[r²SCAN] VK2Br6 [Fm-3m, No. 225], ↑↓↑↓ spin stacking of (111) planes (remark: doubtful: it includes the strain energy of another functional's geometry): energy relative to the ferromagnetic start = -35.46 meV per V atom